Calculated properties

Within DFT-r2SCAN, Ca2Au8Zn3Ga (space group No. 21) is found to have a mean atoms-in-molecules (AIM) charge on Ca of 1.46 e, a mean atoms-in-molecules (AIM) charge on Au of -0.63 e, a mean atoms-in-molecules (AIM) charge on Zn of 0.52 e and a mean atoms-in-molecules (AIM) charge on Ga of 0.53 e.